DFT results

Calculations on the vacancy-hydrogen pair (Vac_Si–H_i) in silicon (charge 0, spin 1/2, about Cs symmetry, nucleus: Si with 3 Si at 2.34 Å, with the most spin) with HSE (remark: the isotropic part lacks core polarization) yield an isotropic ²⁹Si hyperfine coupling a of -294 MHz and an axial ²⁹Si hyperfine coupling b (A∥ = a + 2b) of -58.9 MHz.